DFT results

With r2SCAN meta-GGA, we obtain for a tungsten-for-vanadium substitution (W_V) in zircon-type bismuth vanadate (1 out of 6) a length of lattice vector a of 7.339 angstrom, a unit-cell edge length c of 6.525 angstrom, an average distance from the dopant site to its 4 nearest neighbors of 1.770 angstrom and a relative change in volume per atom of 2.291 %.
Calculations on ordered Hg₀.₆₂₅Zn₀.₃₇₅Te (P1, triclinic) with r2SCAN meta-GGA yield a length of lattice vector a of 4.515 angstrom, a cell length b of 10.13 angstrom and a unit-cell edge length c of 11.97 angstrom.